Calculated properties

r2SCAN+U run on YCu3Pd4O12 (Im-3) finished: formation energy = -1.06 eV per atom
DFT-r2SCAN run on Cu₂Pd (I4/mmm) finished: formation energy = -0.10 eV per atom
DFT-r2SCAN run on ZnAu (P2/m) finished: formation energy = -0.22 eV per atom; vs experimental value: ZnAu (Pm-3m): formation enthalpy -46.1 kJ/mol, or -0.239 eV/atom (298 K)
r2SCAN+rVV10 run on CuSrCsI₄ (P2₁/m) finished: formation energy = -1.41 eV per atom
DFT-r2SCAN run on Fe₅WHf₂B₂ (P4/mbm) finished: formation energy = -0.24 eV per atom
DFT-r2SCAN run on RuNb₂Te₄ (C2/m) finished: formation energy = -0.40 eV per atom
r2SCAN+rVV10 run on Rb3NdTm2Se6 (C2/m) finished: formation energy = -2.02 eV per atom
r2SCAN+rVV10 run on C6H8AuCl5N4 (C2/c) finished: formation energy = -0.25 eV per atom
r2SCAN+U run on UGaRbCl₆ (P3̄1c) finished: formation energy = -1.85 eV per atom
DFT-r2SCAN run on SrMnAs2 (P4/nmm) finished: formation energy = -0.90 eV per atom
DFT-r2SCAN run on Ca₃Si₅ (P6̄2m) finished: formation energy = -0.43 eV per atom
DFT-r2SCAN run on Fe₁₁WY (Imm2) finished: formation energy = 0.05 eV per atom